Simulation summary

Task: estimate the ωB97X-D3(BJ) result for the gas-phase ligand-exchange reaction TiF4 + BCl3 → TiClF3 + BCl2F.
Answer: reaction entropy change ΔS at 298 K and a pressure of 1 bar 20.4 J/(mol K) and ZPE contribution to the enthalpy of reaction 1.7 kJ mol⁻¹

Q: What does scalar-relativistic CCSD(T) give for an isolated pair of neutral V and In atoms (lowest electronic state found, classical scattering by the repulsive part of the potential, by centre-of-mass energy) (remark: not checked against measurements; less sure, as one determinant describes the pair poorly)?
A: The elastic momentum-transfer cross section Qm at 100 eV is 4.49 Å², the elastic momentum-transfer cross section Qm at 300 eV is 2.68 Å², the elastic momentum-transfer cross section Qm at 1000 eV is 1.42 Å² and the elastic momentum-transfer cross section Qm at 3000 eV is 0.739 Å².